Simulation summary

compound  symmetry  theory  minimum nearest-neighbour distance [Å]
monoclinic HfNb₃Ti₂C₆  C2/m, no. 12  PBEsol  2.159